Compound; Space group; Case; Method; Calculated bandgap energy [eV]
GaAlNP; R3m; +0.5% biaxial strain in the (0001) plane; hybrid DFT (HSE06); 0.00
orthorhombic BSeF; Amm2; -; DD-r2SCANH; 4.51